First-principles data

Pt2Ti3Si4 (P3m1) by AM05 => computed electronic band gap 0.00 eV
TiScGeN (P-3m1, No. 164) by PBEsol => second-order elastic constant C33 271.4 GPa, second-order elastic constant C44 109.2 GPa, Poisson's ratio ν_H in the Hill approximation 0.253, aggregate compressional wave velocity V_P 6.863 km/s, shear sound speed (polycrystalline) 3.948 km/s, elastic Debye temperature θ_D 545.6 K
La2YCu3O6 (C2/m), +3% biaxial strain in the (001) plane, other dimensions held by PBEsol (remark: doubtful) => hole effective mass (harmonic mean over directions) 1.945 m_e
Zn3Cd3S2Se4 (P3m1, No. 156) by HSE06 => computed smallest direct gap 1.799 eV, hole effective mass (harmonic mean over directions) 0.395 m_e
Cu6NiCo (Cmmm, No. 65) by r2SCAN => volume per atom 11.3 Å3/atom
Hg6STe5 (P3m1, No. 156) by Stillinger-Weber (force field) => shear modulus (VRH average) 15.45 GPa, Young's modulus E in the Hill approximation 41.66 GPa, second-order elastic constant C11 68.04 GPa, second-order elastic constant C12 37.00 GPa, second-order elastic constant C13 32.85 GPa, second-order elastic constant C33 70.67 GPa
Cu2CaSrF8 (I422, No. 97), in the SrCaAg2F8 lattice by PBEsol => largest on-site spin moment 0.702 μB
Ga2In2BAs5 (Cm, No. 8), uniaxially strained by +1% along [100] by HSE06 => computed electronic band gap 0.84 eV
SnHgCu2Se2Te2 (P1, No. 1), P1 ordering, 50% unlike pairs by LDA (remark: doubtful: it includes the strain energy of another functional's geometry) => E_f -0.04 eV atom⁻¹
AsSeBr (P3m1, No. 156) by rev-vdW-DF2 => electron band mass 0.40 m_e
Ag2Ca3AsP3 (Cm, No. 8) by HSE06 => computed electronic band gap 0.00 eV
Al2PtCo (P2_1, No. 4), uniaxially strained by -1.5% along [100] by PBEsol => N(E) within ~0.2 eV of E_F 0.664 states/eV per atom, spin polarization near the Fermi level -18.27 %, largest on-site spin moment 0.512 μB, ΔE vs. the undeformed cell 1.938 meV/atom, applied uniaxial stress (σ > 0 for tension) -3.092 GPa
PtCr7 (I4/mmm, No. 139) by SOGGA11 (remark: doubtful) => magnetic moment 0.43 μB per atom
Sc2Cu2Sn (P4/mbm) by r2SCAN (remark: doubtful: the k-mesh, or the interpolation on it, may be too coarse) => N(E) within ~0.2 eV of E_F 0.413 states/eV per atom
Li2SrBaP2 (P-3m1, No. 164) by MACE-MPA-0 (machine-learned potential) => E_f -0.95 eV atom⁻¹
TiAlCu3 (R-3m), R-3m order with 57% unlike pairs by r2SCAN => computed electronic band gap 0.00 eV
FeCsSb (P4/nmm, No. 129) by PBEsol+SOC => N(E) within ~0.2 eV of E_F 1.189 states/eV per atom, largest on-site spin moment 2.221 μB, maximum on-site orbital magnetic moment (absolute value) 0.107 μB
Fe2LuSrO5 (P4/mmm, No. 123) by r2SCAN => magnetic moment 0.94 μB per atom
LuMg3Te4 (Cmmm, No. 65) by PET-OMat-S (machine-learned potential) => volume per atom 27.6 Å3/atom
FeCu2 (Fmmm), -0.75% biaxial strain in the (001) plane by PBEsol (remark: not the ground state) => volume per atom 11.2 Å3/atom
ScTi3P2 (I4mm) by PET-OMat-S (machine-learned potential) => second-order elastic constant C44 82.78 GPa, Poisson's ratio ν_H in the Hill approximation 0.249, aggregate compressional wave velocity V_P 7.238 km/s, shear sound speed (polycrystalline) 4.186 km/s, elastic Debye temperature θ_D 552.8 K
PtFe2B2 (P4/mbm, No. 127) by r2SCAN (remark: doubtful) => m_L (most magnetic element) 0.040 μB
V3Te4 (C2/m) by BEEF-vdW => N(E) within ~0.2 eV of E_F 0.707 states/eV per atom, spin polarization near the Fermi level 17.67 %, largest on-site spin moment 1.798 μB
plutonium(III) bromide, 2D sheet by PBEsol+U => magnetic moment 1.25 μB per atom